DFT results

crystal & case & method & remark & result \\
\hline
hydroxylated bixbyite In$_{2}$O$_{3}$(111) with 3.4 bridging OH/nm² & reaction O-H* + AlCl3 → O-AlCl2* + HCl (first ligand exchange), A = 1.78 nm² per surface cell & r2SCAN+rVV10 & this method missed its lab check on barriers; the saddle may be that of another motion & activation barrier (from the adsorbed state) 1.18 eV; transition-state energy (relative to the separated reactants) -2.06 eV; reverse barrier (from an intermediate) 0.35 eV; overall barrier (largest rise from any state to a later one, desorption included) 1.52 eV \\
La$_{2}$Si$_{2}$O$_{7}$ in non-crystalline form & reaction La-O + CH3OH → La-OCH3 + H-O of one molecule with one La-O bond, single site chosen for a low-energy TS and product: bond length 2.16 Å, La under attack bound to 6 O, departing O bound to 3 La with angles of 127° and 138° to that bond & r2SCAN on r2SCAN+rVV10 geometries & barely checked against measurements; a learned potential made the glass; other bonds change too; probably about 0.2 eV too low, to judge by coupled cluster on molecules; the search is unsure in glasses with a metal; the attacked bond doesn't fully break; the starting state may be no true minimum & activation barrier (from the molecule's lowest state beside the bond) 0.77 eV \\
Ge(110)-Cl surface & reaction AsH3(g) + Cl* → AsH2* + HCl(g) (exchange with a surface group; the two bonds swap partners) at a surface Ge atom, A = 1.36 nm² per surface cell & ωB97M-V//r2SCAN+rVV10 & not checked against measurements; includes the strain of a crowded layer & activation barrier (from the adsorbed state) 2.31 eV; transition-state energy (relative to the separated reactants) 2.09 eV; reverse barrier (from the adsorbed products) 2.50 eV; overall barrier (largest rise from any state to a later one, desorption included) 2.31 eV \\
a-SiO$_{2}$ with 2.1 OSiMe3/nm² and 2.1 OH/nm² & etch step (*O)3Si(OSi(CH3)3) + HF(g) + H2O(g) → (*O)2SiF(OSi(CH3)3) + *OH + H2O(g) (HF breaking the Si-O back bond, with H2O as the proton's relay), Si site with initial Si-O bond lengths of 1.59, 1.61, 1.65 and 1.65 Å, cleavage of the 1.61 Å bond, 1.45 nm² surface cell & HSE06-D3(BJ)//r2SCAN+rVV10 with a ωB97M-V cluster correction & r2SCAN+rVV10 missed its lab check on barriers; one patch of a glass that a learned potential made; one site of one small amorphous model; the saddle covers only part of the step & activation barrier (from the adsorbed state) 1.07 eV; transition-state energy (relative to the separated reactants) 0.03 eV; reverse barrier (from the adsorbed products) 0.56 eV \\
amorphous HfOF$_{2}$ (a-HfOF$_{2}$) & ligand transfer F* + Al(CH3)3 → CH3* + AlF(CH3)2, which hands CH3 to a top Hf atom (originally bonded to 6 F), surface area of 1.39 nm² per cell & r2SCAN+rVV10 & this method missed its lab check on barriers; a higher saddle may lie on the way; one site of one small amorphous model; the barrier may be largely the molecule's release from another site & activation barrier (from the adsorbed state) 0.48 eV; transition-state energy (relative to the separated reactants) -0.98 eV; reverse barrier (from the adsorbed products) 0.83 eV \\
hydroxylated m-ZrO$_{2}$($\bar{1}$11) surface with 4.5 nm⁻² of bridging OH & reaction O-H* + Zr(MeCp)2Me(OMe) → O-Zr(MeCp)2(OMe)* + CH4 (first ligand exchange), in-plane supercell area of 1.33 nm² & RPBE//r2SCAN+rVV10 & r2SCAN+rVV10 missed its lab check on barriers & activation barrier (from the adsorbed state) 0.66 eV; transition-state energy (relative to the separated reactants) 1.68 eV; reverse barrier (from the adsorbed products) 2.12 eV; overall barrier (largest rise from any state to a later one, desorption included) 1.68 eV \\
Si$_{0.5}$Ge$_{0.5}$(100)-(2×1):Cl (one Cl per dimer atom) & etch step (*Si)2GeCl2 + HCl(g) → (*Si)GeCl3 + *SiH (HCl breaking the Ge-Si back bond; once the site has reacted with 1 HCl), Ge center, neighbors before reaction Cl (2.17 Å), Cl (2.19 Å), Si (2.41 Å) and Si (2.43 Å), scission of the 2.43 Å bond, 1.22 nm² cell & rev-vdW-DF2//r2SCAN+rVV10 & r2SCAN+rVV10 missed its lab check on barriers; includes the strain of a crowded layer; one random arrangement of the alloy & activation barrier (from the adsorbed state) 1.61 eV; transition-state energy (relative to the separated reactants) 1.42 eV; reverse barrier 1.79 eV; overall barrier (largest rise from any state to a later one) 1.61 eV \\
clean m-WO$_{3}$(001) & etch step HCl(g) → Cl (on 1 W) + H (on 1 O) (HCl splitting its H-Cl bond, starting over W and O), surface area of 1.08 nm² per cell & RPBE//r2SCAN+rVV10 & not checked against measurements & activation barrier (from the adsorbed state) 0.15 eV \\